Si substituting for Be in antifluorite Be2B (space group Fm-3m) (1 in 32) was studied in PBE, where its electronic density of states near the Fermi level (within about 0.4 eV) equals 0.253 states/eV per atom.
Within PBE, D019 Fe3Ga (space group P63/mmc) is found to have an electronic density of states near the Fermi level (within about 0.4 eV) of 0.767 states/eV per atom, a spin polarisation near the Fermi level of -4.40 % and a maximum site-projected spin moment of 2.091 Bohr magnetons. Experimentally, Fe3Ga (Fm-3m) has an ordered moment of 2.18 μB (for Fe, 298 K, site D).
The neutral point defect V_N in rock salt ZrN (space group Fm3̄m) (32-atom simulation cell) was studied in PBE, where its electronic density of states near the Fermi level (within about 0.4 eV) equals 0.362 states/eV per atom.
Within PBE, Al substituting for Fe in FeCoB2 (space group Pmn21) (12.5% Al) is found to have an electronic density of states near the Fermi level (within about 0.4 eV) of 0.554 states/eV per atom, a spin polarisation near the Fermi level of -24.07 %, a total spin moment m_s of the cell of 3.093 Bohr magnetons and a maximum site-projected spin moment of 1.082 Bohr magnetons.